DFT results

compound; space group; system; theory; remark; result; observed
rhombohedral CaPbTe2; R-3m; -; PBE0@PBE; -; calculated band gap 2.57 eV; -
hexagonal Ti; P6/mmm; (11-20) slab, 9.0 Å thick film; spline MEAM (force field); -; surface energy per unit area 1.57 J/m^2; Ti (phase not stated): mean surface energy = 1.69 J/m² (at the melting point)
monoclinic Pt4Pd; C2/m; (100) slab, 8.0 Å thick film; GGA-PBEsol; -; surface energy per unit area 2.18 J/m^2; -
rhombohedral RbKSeBr3Cl3; R3m; -; SevenNet-l3i5 (machine-learned potential); doubtful: it includes the strain energy of another functional's geometry; enthalpy of mixing ΔH_mix from the R-3m end members K2SeBr3Cl3 and Rb2SeBr3Cl3 0.847 meV per atom; -
triclinic GaAl4AsSb4; P1; (010) slab, 8.7 Å thick film; r²SCAN; -; electron affinity (EA) 4.05 eV; -
monoclinic In3GaAl2As2Sb4; C2; -; LDA; doubtful: it includes the strain energy of another functional's geometry; E_form 0.02 eV atom⁻¹; -
monoclinic Si4GeC2Sn; Pm; -; PET-MAD-S 1.6 (machine-learned potential); -; volume 16.2 Å^3/atom; -
wurtzite InP; P6_3mc; (11-20) slab, 4.2 Å thick film; MACE-MPA-0 (machine-learned potential); -; surface energy per unit area 0.45 J/m^2; InP (F-43m): surface energy = 0.86 J/m² ((110) face, fracture surface energy)
ZnTe; I-4m2; under -1.2% of biaxial strain in the (001) plane; GGA-PBE; -; "calculated widest band gap in the vicinity of the Fermi level 1.091 eV; calculated energy gap between occupied and unoccupied states 1.091 eV"; unstrained ZnTe (F-43m): band gap = 2.26 eV (298 K)
orthorhombic Li3Mg3Ag2; Amm2; gold substituting for magnesium (site 1 of 2), x_Au = 8.33%; GGA-PBEsol; -; "lattice parameter a 4.754 Å; lattice parameter b 5.974 Å; unit cell dimension c 9.977 Å; mean distance between the dopant and its 12 nearest neighbours 2.869 Å; lattice volume change on a per-atom basis -1.700 %"; -
HgZnSSe; R3m; (11-20) surface, 16.3 Å film; HSE06; -; electron affinity (EA) 4.46 eV; -
Hf3GeO8; P-43m; Zr substituting for Hf, 1 in 6; PBE0; -; "calculated widest band gap in the vicinity of the Fermi level 6.454 eV; calculated energy gap between occupied and unoccupied states 6.454 eV"; -
tetragonal Zr3GeO8; I-42m; neutral germanium-on-zirconium antisite (8-fold site), 24-atom host supercell, chemical potentials taken from the elemental phases; GGA-PBEsol; -; formation energy 7.97 eV; -
WSeTe; -; neutral Se vacancy in a sheet, 36-atom cell; r²SCAN; -; "thickness excluding van der Waals radii 3.681 Å; average outward breathing displacement of the defect's nearest neighbours -0.085 Å; greatest distance moved by any host atom 0.193 Å"; -
monoclinic Co4NiSi10; C2/m; neutral silicon monovacancy (site 3 of 5), 45-atom host supercell, chemical potentials taken from the elemental phases; GGA-PBE; -; formation energy 2.06 eV; -
trigonal ordered Sn0.1875Ge0.5625Si0.25; P3m1; -; LDA; doubtful: it includes the strain energy of another functional's geometry; E_form 0.09 eV atom⁻¹; -